First-principles data

formula & case & method & remark & infrared intensity per cell for polarization perpendicular to the surface [km/mol] \\
\hline
hydroxylated α-cristobalite SiO$_{2}$(101) (single silanols, 4.9 OH/nm²) & band of the O-H stretch of OH bonded to Si (one mode per cell) at the reacting site after the step O-HfBr3* + H → O-HfBr2* + HBr (earlier: HfBr4 binds at O-H and loses Br as HBr), A$_{cell}$ = 1.6 nm² & DFT (PBEsol) & not checked against measurements; the product may have lower forms & 49 \\